DFT results

At the r²SCAN level, MgTe (F-43m) shows a BTE-calculated LTC along the a axis at 300 K using r2SCAN of 18.18 W m-1 K-1, a component of the lattice thermal conductivity tensor along b at 300 K (DFT-r2SCAN, BTE) of 18.18 W m-1 K-1, a κ_ph ∥ c (300 K, BTE, r2SCAN) of 18.18 W m-1 K-1, a thermal-conductivity-weighted median phonon mean free path at 300 K from r2SCAN BTE calculations of 123.3 nm, a direction-averaged phonon thermal conductivity of the isotopically pure crystal at 300 K from the Boltzmann transport equation with r2SCAN of 19.29 W m-1 K-1 and a four-phonon contribution to the total scattering rate of heat-carrying phonons at 300 K (BTE, r2SCAN) of 18.7 %. According to Boltzmann equation in r2SCAN, Y3VO6 (Cmc21) (temperature: 300) has a mean phonon Γ/ω (r2SCAN, 300 K) of 2.2 % and a wave-like tunneling fraction of the lattice thermal conductivity at 300 K from the Boltzmann transport equation with r2SCAN of 10.84 %. At the r²SCAN level, AgZnGa (P3m1) shows a formation energy of 0.0 eV atom⁻¹. According to r²SCAN, Na₂S (Pnma) has a calculated Kane parameter E_p for the transition across the lowest direct bandgap of 2.42 eV. According to HSE06, with a core hole, K₂V₃O₈ (P4bm) (element: O) has a HSE06 site-to-site O 1s BE range (max − min) of 0.58 eV. At the r2SCAN+rVV10 level, Dy₃Ni₆Ga₂ (Im3̄m) (remark: 4f moments left out) shows a net spin moment of 0.0 μB/atom. According to r²SCAN, Sc₅Mo₂C₇ (Immm) has a density of 5.12 g/cm^3, a formation energy with respect to competing phases of 104 meV/atom, a cohesive energy of the solid of 6.50 eV atom⁻¹ and a density of states at the Fermi level of 0.28 per eV per atom. According to Boltzmann equation in r2SCAN+U+rVV10, with Cu's mass set to 300, SrCu3Mn4O12 (Im-3) (temperature: 300, mass of: Cu, mass: 300.0) has a r2SCAN+U BTE mode-averaged phonon linewidth normalized by frequency at 300 K with mass substitution on one element of 0.94 %. According to HSE06, Hg₂CdS₃ (Imm2) has a calculated band gap E_g of 0.9 eV. According to r²SCAN, CoScTe (F-43m) has a lattice thermal conductivity along the most conductive direction at 300 K (BTE, r2SCAN) of 15.01 W m-1 K-1. At the HSE06 level, Bi₅Nb₃O₁₅ (Pnc2) shows a calculated band gap E_g of 2.6 eV. At the r²SCAN level, the (111) surface of alpha-Zn2V2O7 (C2/c) shows an E_surf of 0.7 J/m^2. According to r²SCAN, CsBr₃ (Pnma) has a volume per atom of 40 Å³ per atom. According to PBEsol, Cr₃SiB₄ (Pmmm) (wavelength: 633, thickness: 10) has a minimum plasma frequency over polarization directions of 3.03 eV, a second-highest principal plasma energy divided by the highest of 0.89, a R(633 nm) of 58 %, a quasi-static Q_LSPR (−ε_1/ε_2) at 633 nm of 0.00, a lightness in CIE L*a*b* colour space of 80 and a CIELAB a* of -3. According to HSEsol, of the electrons alone, at long wavelengths, Tl₂SeCl₄ (P4/mmm) has a birefringence Δn of 0.177 and a real part of the refractive index of 1.963. According to r²SCAN, KPd₂Pb₂ (C2/m) has a G-modulus of 12 GPa and a Young's modulus E of 33 GPa.